DFT results

r2SCAN-L predicts that orthorhombic InCuHfSe3 (space group Cmcm, #63) (remark: doubtful: it includes the strain energy of another functional's geometry) has an E_f of -0.88 eV per atom.

HSE12s predicts that rhombohedral ordered Ga0.4Al0.6P0.4Sb0.6 (space group R3m, #160) (at 1.5 GPa) has a lowest zone-center optical phonon frequency (negative if imaginary) of 39.34 cm⁻¹.

MACE-MPA-0 (machine-learned potential) predicts that orthorhombic Hf3WN4 (space group Cmmm, #65) has an E_f of -1.36 eV per atom.

r2SCAN+D3(BJ) gives ZnSnF6 (space group R-3) a ⟨ε∞⟩ of 2.253, an orientationally averaged refractive index in the long-wavelength limit of 1.501 and a linear birefringence (e-ray index minus o-ray index) of 0.012.

r²SCAN gives monoclinic SnHfSi2O7 (space group C2, #5) a CBM effective mass of 1.13 m_e.

HSE predicts that orthorhombic ordered Rb0.5Na0.5Mg0.25Zn0.75As (space group Fmm2, #42) (at 4.5 GPa) has a V/N of 22.3 A^3/atom.

r2SCAN+D3(BJ)-ATM predicts that monoclinic Ba2Y2O5 (space group C2/m, #12) (remark: doubtful: it includes the strain energy of another functional's geometry) has an E_f of -3.40 eV per atom.

HSE06+D3(BJ) predicts that hexagonal TlGaSSe (space group P6_3mc, #186) (+3.6% biaxial strain in the (0001) plane, other dimensions held) has a calculated minimum direct energy gap of 0.510 eV, a strain energy per atom of 22.71 meV per atom and a ⟨σ∥⟩ (tension positive) of 3.478 GPa.